First-principles data

Compound	Space group	Case	Method	Remark	Result
gallium nitride (GaN)	-	manganese-sulfur pair (Mn_Ga–S_N), charge +1, Cs symmetry, local vibrational mode: the 3rd highest of 3, in a phonon gap	r2SCAN meta-GGA	its lab check passed, but had no case like this	isotope shift of the harmonic wavenumber (³⁴S in place of ³²S at the defect's S) -7.2 cm-1
hafnium silicate (HfSiO4)	I41/amd	nitrogen-silicon pair (N_O–Si_Hf), charge 0, Cs symmetry, local vibrational mode: the highest of 3, mainly a stretch of Si-N, in a phonon gap	r2SCAN meta-GGA	its lab check passed, but had no case like this; may depend on the cell's size and k-points	isotope shift of the harmonic wavenumber (¹⁵N in place of ¹⁴N at the defect's N) -16.2 cm-1; isotope shift of the harmonic wavenumber (³⁰Si in place of ²⁸Si at a Si 1.77 Å from the defect's N) -4.1 cm-1